Calculated properties

We ran HSE06 on a vanadium-for-boron substitution in c-boron nitride (charge +1, spin 1/2, about D2d symmetry, nucleus: B with 4 N at 1.56 to 1.57 Å, 3.62 Å from the atom with the most spin, mean of 2 alike) (remark: in a test radical the isotropic part was over 25% off the all-electron value) and found that its isotropic ¹¹B hyperfine coupling a is 0.03 MHz and its axial ¹¹B hyperfine coupling b (A∥ = a + 2b) is 0.54 MHz.